Simulation summary

When RhF* → Rh* + F* on Zn-precovered Rh(111) (11.9 Zn/nm²) (surface cell area 1.01 nm²) is calculated with optB88-vdW//rev-vdW-DF2 (remark: this method puts whole depositions too far uphill; the surface itself rearranges; the layer rearranges into a higher form than its reference, and a lower one may exist), the energy change of the surface reaction, each species adsorbed on its own is -0.22 eV.

When the reaction Br* + H* → HBr(g) (recombinative desorption) at two top atoms that face each other across a trough (Si-Br and Si-H) on otherwise hydrogen-terminated Si(110) surface (1.25 nm² surface cell) is calculated with HSE06-D3(BJ)//r2SCAN+rVV10 (remark: not checked against measurements), the energy change of reaction, final state = separated products is 3.24 eV, the reaction energy with products still adsorbed is 2.89 eV and the desorption energy of the volatile product is 0.35 eV.